First-principles data

- Li5TaO5 [#12], Ti_Ta: r2SCAN, against HSE06's band edges donor transition level below the conduction band minimum 4.48 eV
- NaInTe2 [#122]: r²SCAN theoretical Eg 1.78 eV
- NaMn6(P3O10)(P2O7)2 [#11]: r2SCAN+U (remark: the magnetic order is undecided) largest local moment 4.27 μB, magnetization 0.00 T, magnetic energy difference ΔE = E_other − EFM (lowest-energy other order) -1 meV per magnetic atom
- Ba2MgUO6 [Fm-3m]: HSE06 theoretical minimum direct band gap 3.95 eV, theoretical SOC-corrected band gap 3.63 eV
- SrPt4P6 [#15]: r²SCAN average volume per atom 17.4 Å^3/atom
- AsTeSe2 [#1]: vdW-DF-cx mass per unit volume 5.28 g/cc, formation energy ΔEcp relative to the most competing phases 110 meV per atom
- Sc2Co3Si [P63/mmc]: r2SCAN+rVV10 total magnetic moment per atom 0.00 μ_B/atom
- fcc La, no spin: r2SCAN+rVV10 formation enthalpy 0.01 eV atom⁻¹
- Ba8Sr7CaBi8In8O48 [#1], (1-21)-oriented surface: r²SCAN (remark: may be polar) surface energy 1.17 J/m²
- Cd2TeSe [#115]: HSE06 total magnetic moment per atom 0.00 μ_B/atom
- IrAl3 [#194], (0001)-oriented surface, slab: large: RPBE RPBE Ead(CO) -0.68 eV
- WAl2 [P6422]: r²SCAN average volume per atom 15.2 Å^3/atom
- Cu2SnSeS2 [#9]: the study of doping limits (r2SCAN, against HSE06's band edges) p-type doping limit above the VBM -0.45 eV, n-type doping limit below the conduction band minimum -0.263 eV
- InAl7N8 [#8]: r2SCAN+rVV10 average volume per atom 10.9 Å^3/atom
- K2SbF5 [#63], (010)-oriented surface: r²SCAN ionization potential (IP) 5.31 eV
- Zr3CBi [#63], (130)-oriented surface: r²SCAN surface energy 1.27 J/m²